DFT results

cubic SrTiO3 (Pm-3m) with Mo on 6.25% of the Ti sites (1.0×10²¹ cm⁻³), periodic array of neutral dopants, at the undoped r2SCAN lattice, site symmetry m-3m, no spin-orbit coupling by DFT (r2SCAN) (remark: not checked against measurements; another form is close in energy, and other methods may prefer it; its carriers are neither clearly free nor bound) => EV(doped) − EV(undoped) with the host cores aligned -0.057 eV, unfolded spectral weight of the valence band maximum 99 %, Mo contribution to the valence band maximum 0.0 %, energy of the minority-spin valence band edge relative to the majority-spin edge -0.002 eV